{"formula": "elementary step SiHCl3* → SiHCl2* + Cl* on the Si termination of NbSi2(10-12) at 6.5 nm⁻² Br precoverage", "case": "slab cell with a surface area of 1.53 nm²", "xc": "r2SCAN+rVV10//rev-vdW-DF2", "remark": "not checked against measurements; the surface itself rearranges", "reaction energy (each species adsorbed separately) [eV]": 0.88}
{"formula": "second transition structure for Hf-N bond cleavage by HCl in aqueous solution, HfF3-NH2 cluster for the oxidised surface of a nitride of Hf", "case": "3 further explicit waters, etchant at 1 mol/L, its parts already together, a path on which the metal first binds the new group; at this point: Hf-N breaks and H transfer", "xc": "B3LYP-D4/C-PCM", "Hf-N distance (bond to the leaving group) [Å]": 3.071, "magnitude of the imaginary frequency [cm-1]": 172}
{"formula": "Mo", "sg": "Im-3m", "case": "C-P pair (interstitial C and P on Mo's site), 108-site supercell, 2.76 Å apart, sharing no host neighbours, C beside 5 Mo", "xc": "PBEsol on rescaled r2SCAN geometries", "remark": "not checked against measurements; the interaction reaches far, so further shells and periodic images may matter", "binding energy (positive if they attract) [eV]": -0.592}
{"formula": "a free-standing (112) film of 10 cation layers cut from tetragonal (P42/nmc) HfO2", "case": "indexed on a 3.6 × 3.6 × 5.2 Å cell, bare", "xc": "r2SCAN+rVV10", "remark": "not checked against measurements; it may have no barrier to the lower form; only metastable; the k-mesh can miss a band edge", "electron affinity (from the bulk band edge, mean of both faces) [eV]": 2.15}
{"formula": "Si(111) with a single hydrogen atom chemisorbed on each first-layer silicon atom", "case": "etch step (*Si)SiBr3 + HF(g) → *SiH + SiBr3F(g) (HF breaking the last Si-Si back bond), A_cell = 1.15 nm²", "xc": "r2SCAN+rVV10", "length of the new Si-H bond in the product [Å]": 1.49}
{"formula": "O interstitial in an amorphous In-Zn mixed oxide (In:Zn = 1:1 by moles of metal)", "case": "averaged over sites", "xc": "HSE06 (relaxed in HSE06)", "remark": "a learned potential made the glass; not checked against measurements; it may sooner change its charge at most sites; a lower hop is often missed; the sites that gave a value needn't be typical", "lowest single-hop barrier (charge -2, the spare oxide ion moves on) [eV]": 0.75}
{"formula": "the reaction Al(CH3)3I* → Al(CH3)3* + I* on Al/Cu-terminated θ-CuAl2(101)", "xc": "optB88-vdW//rev-vdW-DF2", "remark": "this method puts whole depositions too far uphill", "reaction energy (each species adsorbed separately) [eV]": -0.33}
{"formula": "HfHCp(NH) adsorbed on Hf/N-terminated HfN(100)", "xc": "rev-vdW-DF2", "net Bader charge on the adsorbate [e]": -0.57, "work function change on adsorption (one adsorbate per 1.03 nm²) [eV]": 0.16, "highest harmonic wavenumber of the adsorbate [cm-1]": 3441}
{"formula": "2H-AlN", "case": "defect pair of Hf replacing Al and Zr replacing Al, energetically preferred configuration in each charge state", "xc": "HSE", "remark": "not checked against measurements", "relaxation volume (charge 0) [Å³]": 17.5, "slope of the formation energy with tensile biaxial strain in the (001) plane (charge 0) [meV/%]": -518, "slope of the formation energy with tensile strain under uniaxial stress along [100] (charge 0) [meV/%]": -184}
{"formula": "4H-SiC", "case": "defect pair of a Si antisite on the C site and the O interstitial, C(k) site, total magnetization 1 μ_B (q = +1) and 0 μ_B (q = 0)", "xc": "HISS", "remark": "one charge is never the lowest (negative U)", "mass-weighted displacement ΔQ between the charge states (+1/0) [amu^½ Å]": 2.09, "largest displacement of an atom between the charge states (+1/0) [Å]": 0.22}
{"formula": "clean Al(111)", "case": "C atom (in CO; bonded to O, and to Al of the surface) of the adsorbed product of the step CoCp(CO)2 → Co(C5H5)(CO)* + CO*, surface coverage 0.91 nm⁻²", "xc": "RPBE ΔSCF on r2SCAN+rVV10 geometries", "remark": "its lab check passed, but had no case like this; the product may have lower forms", "core-level C 1s binding energy (from the Fermi level, calibrated to one measured line) [eV]": 285.53}
{"formula": "amorphous In-Ga oxide (In:Ga = 1:1)", "case": "In atom (bonded to 6 O; 2.85 Å from the defect) at an O vacancy with one H 3.0 Å away (charge +1; as H on metal; the missing O was bonded to 2 In and 2 Ga; the metals nearest to the vacant site are In at 2.2 Å, Ga at 2.4 Å, Ga at 2.4 Å, In at 2.8 Å and Ga at 3.4 Å)", "xc": "r²SCAN", "remark": "such values missed their lab check, which had only other elements; a learned potential made the glass", "quadrupole coupling C_Q of ¹¹⁵In [MHz]": -299, "field-gradient asymmetry η": 0.48}
{"formula": "aqueous cleavage of the Si-Si bond of SiH(OH)-SiH2 in the ring SiH(OH)(SiH2)5 (a cluster model of amorphous silicon) by water", "case": "direct reaction in pure water with 3 more waters included explicitly, no intermediate adduct", "xc": "ωB97M-V/SMD//B3LYP-D4", "remark": "this method missed its lab check", "Gibbs energy of the reactant complex relative to the separated reactants (25 °C) [kJ/mol]": 13.0, "Gibbs energy of the first transition state relative to the separated reactants (Si-O forms, Si-Si breaks and H transfer, 25 °C) [kJ/mol]": 88.5, "Gibbs energy of the intermediate relative to the separated reactants (with the bond broken and a new group on the center, 25 °C) [kJ/mol]": 75.2, "Gibbs energy of the second transition state relative to the separated reactants (2 H transfers, 25 °C) [kJ/mol]": 78.8, "Gibbs energy of the product complex relative to the separated reactants (25 °C) [kJ/mol]": -76.5}
{"formula": "3R-MoS2", "sg": "#160", "case": "Li replacing Mo", "xc": "r2SCAN+rVV10", "remark": "this charge state isn't settled", "Bader charge of the Li atom (defect charge -1) [e]": 0.88, "Bader charge of the Li atom (defect charge -2) [e]": 0.88}
{"formula": "product complex of the gas-phase ligand exchange Ru(CH3)Cp(CO)2 + AlCl3 → RuCpCl(CO)2 + Al(CH3)Cl2", "case": "multiplicity: singlet", "xc": "ωB97X-D3(BJ)", "Al-C distance (bond that the reaction forms) [Å]": 1.95, "Al-C Mayer bond order (bond that the reaction forms)": 1.07}
{"formula": "a-GaZnO (Ga:Zn = 5:1)", "case": "O atom (bonded to 2 Ga and 1 Zn; 3.95 Å from the defect) at interstitial H (charge -1; as H on metal; nearest metals Ga at 1.5 Å, Zn at 2.1 Å, Ga at 2.5 Å, Ga at 2.8 Å and Ga at 2.9 Å)", "xc": "HSE06 on r2SCAN geometries", "remark": "such values missed their lab check; a learned potential made the glass; usually not the lowest form at this charge", "quadrupole coupling C_Q of ¹⁷O [MHz]": 5.88}
{"formula": "rutile TiO2", "case": "Tc replacing Ti, spin magnetic moments of 1 and 2 μB in charge states +2 and +1, respectively", "xc": "DD-r2SCAN", "remark": "depends on the cell's size", "transition level above valence band (+2/+1) [eV]": 1.38, "transition level below conduction band (+2/+1) [eV]": 2.09}
{"formula": "amorphous InGaZnO_x (In/Ga/Zn molar ratio 1/3/2)", "case": "Zn atom (bonded to 4 O; 2.63 Å from the defect) at interstitial H (charge +1; as a hydroxyl; nearest metals Ga at 2.4 Å, Zn at 2.6 Å, In at 3.0 Å, Ga at 3.1 Å and Zn at 3.3 Å)", "xc": "r²SCAN", "remark": "not checked against measurements; a learned potential made the glass; without the cell's charged background, about 0.2 eV higher per unit of positive charge; with the core hole its sign may differ", "initial-state Zn 1s binding-energy shift (relative to its element's mean in the defect-free film) [eV]": 0.13, "initial-state Zn 1s binding-energy shift (relative to the same atom without the defect) [eV]": 0.21}
{"formula": "wurtzite GaN", "sg": "#186", "case": "defect pair of Mg replacing Ga and Mn replacing Ga, charge state -1, Cs symmetry", "xc": "RPBE at r2SCAN's lattice", "mean distance from Mg to 4 N neighbours (for the defect's Mg) [Å]": 2.038}
{"formula": "monoclinic Ga2O3", "case": "defect pair of Be replacing Ga and Li replacing Ga, charge -2, spin 1/2, on the Ga site with 4 O at a mean 1.84 Å and the Ga site with 6 O at a mean 2.00 Å, about C1 symmetry, nucleus: Ga with 4 O at 1.82 to 1.88 Å, 1.88 Å from the atom with the most spin", "xc": "HSE", "remark": "the isotropic part lacks core polarization", "isotropic ⁶⁹Ga hyperfine coupling a [MHz]": -96.7, "axial ⁶⁹Ga hyperfine coupling b (A∥ = a + 2b) [MHz]": 1.67}
{"formula": "theta-Al2O3", "case": "defect pair of Ga replacing Al and Si replacing Al, energetically preferred configuration in each charge state", "xc": "HSE", "remark": "not checked against measurements", "relaxation volume (charge +1, Fermi level at the valence band top) [Å³]": 0.7, "relaxation volume (charge +1, Fermi level at the conduction band bottom) [Å³]": 8.0, "slope of the formation energy with tensile biaxial strain in the (001) plane (charge +1, Fermi level at the valence band top) [meV/%]": -25, "slope of the formation energy with tensile strain under uniaxial stress along [100] (charge +1, Fermi level at the valence band top) [meV/%]": -16}
{"formula": "clean InN(0001) with a 2×2 In-adatom reconstruction", "case": "reaction Si2H6(g) → SiH3* + SiH3* (dissociative adsorption; SiH3 goes to the In adatom and SiH3 to the In rest atom) at an adatom and the nearest rest atom (bare In and bare In), in-plane supercell area 1.30 nm²", "xc": "transition-state theory on r2SCAN+rVV10", "remark": "this method missed its lab check on barriers; a lower path may exist; its electronic state is in doubt; the surface has already gained unpaired spins", "log10 of the rate constant of crossing the barrier in s⁻¹ (from the adsorbed state, 400 °C)": 5.2, "log10 of the rate constant of crossing the barrier in s⁻¹ (from the adsorbed state, 550 °C)": 6.5, "log10 of the rate constant of crossing the barrier in s⁻¹ (from the adsorbed state, 700 °C)": 7.4}
{"formula": "polar orthorhombic HfO2 (space group Pca2_1) with 6.25% of the cations replaced by Mg and 6.25% by W", "case": "stress-free, Hf28Mg2W2O64 SQS supercell, one configuration", "xc": "GGA-PBEsol", "mean static permittivity (at fixed strain)": 23.4, "static permittivity along the long axis a (at fixed strain)": 20.6, "static permittivity along b (at fixed strain)": 25.7, "static permittivity along the polar axis c (at fixed strain)": 23.8}
{"formula": "a-InGaO (In:Ga = 1:5)", "case": "Ga atom (bonded to 4 O; 3.88 Å from the defect) at interstitial H (charge -1; as H on metal; nearest metals Ga at 1.5 Å, Ga at 2.6 Å, Ga at 2.7 Å, In at 2.8 Å and Ga at 3.1 Å)", "xc": "HSE06 on r2SCAN geometries", "remark": "such values missed their lab check; a learned potential made the glass; usually not the lowest form at this charge; includes a lasting rearrangement of the glass", "quadrupole coupling C_Q of ⁷¹Ga [MHz]": -17.5}
{"formula": "gaseous GaCl2(NHtBu)", "case": "name: (tert-butylamido)dichlorogallium", "xc": "binary-encounter-Bethe (BEB) theory on G0W0 levels//ωB97X-D3(BJ)", "remark": "not checked against measurements", "electron-impact ionization rate coefficient (Maxwellian electrons, kT = 2 eV) [m³/s]": 4.2e-16, "electron-impact ionization rate coefficient (Maxwellian electrons, kT = 3 eV) [m³/s]": 3.9e-15, "electron-impact ionization rate coefficient (Maxwellian electrons, kT = 5 eV) [m³/s]": 2.8e-14, "electron-impact ionization rate coefficient (Maxwellian electrons, kT = 10 eV) [m³/s]": 1.6e-13}
{"formula": "α-cristobalite SiO2(101) slab bearing 4.9 single silanols (≡Si-OH) per square nanometer of surface", "case": "band of the antisymmetric Si-C stretch of CH3 bonded to Si (mixed with the motion of the slab's own bonds; rock of CH3 bonded to Si; 2 modes per cell) at the reacting site before the step O-SiMe3* + HfCl4 → O-HfCl3* + SiMe3Cl (earlier: SiMe3(NMe2) binds at O-H and loses NMe2 as HNMe2), 1.6 nm² per periodic cell", "xc": "r2SCAN+rVV10", "remark": "less sure, as it couples to atoms that were held", "share of the named motion in the band [%]": 27}
{"formula": "amorphous In-Ga-Zn oxide (In:Ga:Zn = 5:1:6)", "case": "O atom (bonded to 1 In and 3 Zn; 3.69 Å from the defect) at an O vacancy with one H 2.5 Å away (charge -1; as H on metal; the missing O was bonded to 2 In and 2 Zn; the metals nearest to the vacant site are In at 1.6 Å, In at 1.9 Å, In at 2.5 Å, Zn at 2.5 Å and Zn at 2.8 Å)", "xc": "HSE06 on r2SCAN geometries", "remark": "such values missed their lab check; a learned potential made the glass; it may ionize in a larger cell; metals trap two of the electrons, and in HSE06 such forms are almost never as stable as charge +1; includes a lasting rearrangement of the glass; the sign means little, as η is near 1", "quadrupole coupling C_Q of ¹⁷O [MHz]": 2.00}
{"formula": "reaction Rh(acac)3* → Rh(acac)2* + acac* on Al/Rh-terminated RhAl(110)", "case": "acac: acetylacetonate", "xc": "RPBE//rev-vdW-DF2", "remark": "this method puts whole depositions too far uphill", "reaction energy (each species adsorbed separately) [eV]": -1.21}
{"formula": "a-InZnO (In:Zn = 1:2)", "case": "O atom (of those within 4 Å) whose 1s level changes most at an O vacancy (charge +2)", "xc": "LAK with a full core hole on r2SCAN geometries", "remark": "such values missed their lab check; a learned potential made the glass; some sites aren't minima in HSE06; some sites include a lasting rearrangement of the glass", "centroid of the O K-edge absorption (over 528 to 548 eV, with 1 eV broadening, calibrated to ZnO's measured peak, mean over the 3 sites where it's bonded to 2 In and 1 Zn) [eV]": 538.38, "centroid of the O K-edge absorption (over 528 to 548 eV, with 1 eV broadening, calibrated to ZnO's measured peak, mean over the 8 sites where it's bonded to 2 In and 2 Zn) [eV]": 538.27, "centroid of the O K-edge absorption (over 528 to 548 eV, with 1 eV broadening, calibrated to ZnO's measured peak, mean over the 10 sites where it's bonded to 1 In and 3 Zn) [eV]": 538.36, "centroid of the O K-edge absorption (over 528 to 548 eV, with 1 eV broadening, calibrated to ZnO's measured peak, mean over the 5 sites where it's bonded to 4 Zn) [eV]": 538.41, "shift of the onset of the O K-edge absorption (relative to the same atom without the defect, mean over 31 sites) [eV]": -0.24, "shift of the onset of the O K-edge absorption (relative to the same atom without the defect, lowest of 31 sites) [eV]": -1.23}
{"formula": "hexagonal La2O3", "sg": "P-3m1", "case": "Hf on La's site next to Y on La's site, in its lowest form at each charge", "xc": "DD-r2SCAN", "remark": "the supercell may bias an open shell's anisotropy; not checked against measurements", "lowest principal value of the elastic dipole (positive if it expands the crystal) (charge 0) [eV]": -13.3, "middle principal value of the elastic dipole (positive if it expands the crystal) (charge 0) [eV]": -8.4, "highest principal value of the elastic dipole (positive if it expands the crystal) (charge 0) [eV]": -0.8}
{"formula": "hydroxylated wurtzite ZnO(0001) surface with a bridging OH density of 5.6 nm⁻²", "case": "reaction O-H* + Ti(OiPr)4 → O-Ti(OiPr)3* + iPrOH (first ligand exchange), in-plane supercell area 1.08 nm²", "xc": "transition-state theory on ωB97M-V//r2SCAN+rVV10", "remark": "r2SCAN+rVV10 missed its lab check on barriers; crowded by its periodic images; the polar slab has an unscreened field", "log10 of the rate constant of crossing the barrier in s⁻¹ (from the adsorbed state, 100 °C)": 1.7, "log10 of the rate constant of crossing the barrier in s⁻¹ (from the adsorbed state, 200 °C)": 4.0, "log10 of the rate constant of crossing the barrier in s⁻¹ (from the adsorbed state, 300 °C)": 5.5, "log10 of the rate constant of crossing the barrier in s⁻¹ (from the adsorbed state, 400 °C)": 6.6}
{"formula": "near-interface H interstitial in SiO2/Si(111)", "case": "0.8 Å from interface 1 into the Si, q = +1: bonded to 2 Si, q = -1: bonded to 1 Si", "xc": "HSE", "remark": "one site in one model; its depth differs with its charge; this method missed its lab check", "effective correlation energy U (charge 0) [eV]": -0.26}